DFT results

compound  symmetry  system  method  result
Si2Bi2Se  P2/m  -  r²SCAN+rVV10  average volume per atom 28 Å³ per atom
LiGa₂AsSe₂  I4̄m2  light: 520, lifetime: 1, gap: HSE06, bands: semilocal  a photovoltaic cell's simulation (drift-diffusion, with HSE06's gap and AMSET on r²SCAN's bands)  η_PV (520 nm laser illumination) 43.7 %; Voc (520 nm laser) 1.30 V; short-circuit responsivity under a 520 nm laser 395 mA/W; fill factor under 520 nm laser illumination 85 %
TcAs₃(011) surface  Pnma  -  r²SCAN  surface energy γ 0.9 J/m^2
GaZrO₄  C2/m  -  r²SCAN+rVV10  heat of formation -2.7 eV atom⁻¹
wurtzite AlN  P63mc  -  HSE  net magnetic moment μ 0.0 μB per atom
LiY₂O₃  Cmmm  -  r²SCAN  calculated density 5.11 g/cc; decomposition energy (negative if stable) 160 meV/atom; atomization energy per atom 6.12 eV atom⁻¹; N(E_F) 0.20 per eV per atom
PtIrBr7  C2221  -  r²SCAN+rVV10  net magnetic moment μ 0.0 μB per atom
BeMn₂F₆  Ccce  double counting: following, bands: r2scan, kelvin: 600  r²SCAN+DMFT at 600 K  proportion of states on the magnetic ions at the poorer edge of the DMFT band gap, defined as 0 if the gap is absent or set by a broad band 0.00 %
Na₂Ti₂NbTe₅  Pmm2  double counting: fixed, bands: pbesol, kelvin: 600  PBEsol+DMFT at 600 K with a fixed double counting, paramagnetic  ratio of the DMFT effective mass to the band mass 1.75; DMFT electronic specific heat coefficient per formula unit 34.7 mJ/(mol K²); largest long-time local moment (z component, paramagnetic DMFT) 0.77 μB
LiFe2O2(BO3)  Pbam  -  r²SCAN+U  largest atom-resolved magnetic moment 3.95 μB; magnetization 0.00 T; E(lowest non-FM order) − E(FM) -107 meV per magnetic atom
Ti₂Cu₃Al(101̄0) surface  P6₃/mmc  -  r²SCAN  work function φ 4.0 eV
BaGa5Si3  P-1  -  r²SCAN  calculated density 4.83 g/cc; decomposition energy (negative if stable) 66 meV/atom; atomization energy per atom 3.58 eV atom⁻¹; N(E_F) 0.20 per eV per atom
Fe₂Ga₃Al₅  P4/nmm  -  r²SCAN  average volume per atom 15 Å³ per atom
dihafnium silicide(001) surface  Pnma  -  r²SCAN  work function φ 4.2 eV
Na₂HfSiO₅  P2₁/c  no spin  r²SCAN  heat of formation -3.0 eV atom⁻¹
In₂CrO₃  P2₁/c  -  r²SCAN+U  largest atom-resolved magnetic moment 2.43 μB; magnetization 0.00 T; absolute spin polarisation at the Fermi level 0.00 %; E(lowest non-FM order) − E(FM) -26 meV per magnetic atom